{"compound": "Co7FeNb8Si8", "space_group": "No. 115", "system": "pair in the far arrangement", "method": "hybrid DFT (HSE06)", "calculated gap between filled and empty levels [eV]": 0.000, "net spin moment of the cell [μB]": 2, "largest spin moment on one atom [μB]": 1.662}
{"compound": "(001) CaMgS2 surface", "space_group": "No. 63", "system": "13.7 Å slab", "method": "hybrid DFT (HSE06)", "mean distance to the nearest neighbour [Å]": 2.538, "distance between the film's outermost nuclei [Å]": 11.19, "shortest distance between two atoms [Å]": 2.417}
{"compound": "FeIn8Y2", "space_group": "No. 65", "system": "Hg-for-In substitution (site 2 of 3), site fraction 1/24", "method": "DFT-PBEsol", "remark": "doubtful", "density of states within about 0.4 eV of the Fermi level [states/eV per atom]": 0.519, "spin polarisation near the Fermi level [%]": -9.58, "largest spin moment on one atom [μB]": 1.627}
{"compound": "(100) IrY3 surface", "space_group": "No. 62", "system": "3.6 Å slab", "method": "DFT (r2SCAN)", "surface energy [J/m2]": 1.28}